According to RPBE//rev-vdW-DF2, the reaction cyclo[CH(SiCl3)CHCHCHCH]* → cyclo[CH(SiCl2)CHCHCHCH]* + Cl* on Si-terminated TiSi(210) (axes b < c < a) has an energy of the transition state relative to the gas-phase reactant of 1.62 eV.

According to HSE06, the point defect Ga(Sn) in rutile SnO₂ (charge +1, spin 1, about C2v symmetry, nucleus: O with 2 Sn at 2.19 Å and 1 Ga at 2.21 Å, with the most spin, mean of 2 alike) has a net p spin on the atom (in its PAW sphere) of 0.721 electrons.

At the harmonic transition-state theory on rev-vdW-DF2 level, the reaction CHNH* → CNH* + H* on Al-terminated RuAl(100) (remark: this method missed its lab check on barriers) shows a log10 of the forward rate constant in s⁻¹ (200 °C) of 3.2, a log10 of the forward rate constant in s⁻¹ (300 °C) of 4.9, a log10 of the forward rate constant in s⁻¹ (400 °C) of 6.1 and a log10 of the backward rate constant in s⁻¹ (300 °C, per site at unit coverages) of 10.0.

According to DD-RSH-CAM, the point defect Moᵢ in bixbyite In₂O₃ (remark: a lower state may be missing; this method missed its lab check on levels) has an emission width at 300 K (electron capture at charge +5) of 0.69 eV.

According to PBEsol ΔSCF on HSE06 geometries, an N atom (bonded to 2 Si at 1.63 to 1.64 Å with an angle of 153°; 0.0 Å from the defect's centre; 4.5 Å into the amorphous Si2N2O from the interface) at an N dangling bond (backed by two Si) (charge -1; 4.5 Å into the amorphous Si2N2O from the interface) in a stack of Si₂N₂O/Si(001) stack (remark: atoms' shifts narrowly missed their lab check; one small model of the interface) has a core-level N 1s binding-energy shift (relative to the same atom without the defect) of -3.05 eV, an initial-state part of the N 1s shift (relative to the same atom without the defect) of -2.52 eV and a final-state (screening) part of the N 1s shift (relative to the same atom without the defect) of -0.53 eV.

According to r2SCAN, Sn_Ge at the 30° Shockley partial in Ge (Fd-3m, cubic) (Burgers vector 1/6⟨112⟩, line along ⟨110⟩, glide plane (111), core structure: glide set, with its core atoms paired along the line, one defect per 16.1 Å of line) (remark: this method missed its lab check in Si) has a binding energy to the dislocation (positive if they attract, charge 0) of 0.24 eV.

According to rev-vdW-DF2, O-precovered Ir(111) (7.8 O per nm²) with adsorbed NH₂ (1.03 nm² cell) (remark: this method missed its lab check on clean surfaces) has a formation energy (against NH3(g) and H2(g)) of 0.36 eV and a change in adsorption energy from the clean surface (positive if weaker) of 0.86 eV.

At the ωB97M-V//ωB97X-D3(BJ) level, the gas-phase ion-pair formation e⁻ + ScCl2(NEtMe) → ScCl2⁻ + NEtMe⁺ (rearranged) + e⁻ (remark: not checked against measurements) shows a thermochemical threshold energy at 0 K of 7.40 eV.